DFT results

CaCu5-type SrPt₅
functional: r2SCAN
compression modulus: 176 GPa

Hf₄InC₂As (P6̄m2, no. 187)
functional: r2SCAN
compression modulus: 153 GPa

Y₂TiVO₆ (P2₁/c, no. 14)
functional: r2SCAN+U
compression modulus: 186 GPa

HfTi₂InN (P4/mmm, no. 123)
functional: r2SCAN
compression modulus: 156 GPa

TaNiGa (F4̄3m, no. 216)
functional: r2SCAN
compression modulus: 183 GPa

C₁₁H₇ClN₄O (P1̄, no. 2)
functional: r2SCAN+rVV10
compression modulus: 15 GPa

Y₆PtTe₃Se₂ (C2/m, no. 12)
functional: r2SCAN+rVV10
compression modulus: 68 GPa

AgCuPS₄ (I4̄, no. 82)
functional: r2SCAN
compression modulus: 44 GPa

CrAu₄Zn₃ (R3̄m, no. 166)
functional: r2SCAN
compression modulus: 130 GPa

Ag₂CuSbSe₄ (I4̄2m, no. 121)
functional: r2SCAN+rVV10
compression modulus: 57 GPa

LaInGe₂ (P4/mmm, no. 123)
functional: r2SCAN
compression modulus: 67 GPa

V₂O₃(SeO₃)₂ (P2₁/c, no. 14)
functional: r2SCAN
compression modulus: 45 GPa

ordered SrMgGe₀.₅Si₀.₅ (P4mm, no. 99)
functional: r2SCAN
compression modulus: 45 GPa

V2AuSn (I4/mmm)
functional: r2SCAN
compression modulus: 126 GPa

Zr5TaN6 (C2/m)
functional: r2SCAN
compression modulus: 277 GPa

Ta₄BTe₈ (Pbam, no. 55)
functional: r2SCAN+rVV10
compression modulus: 29 GPa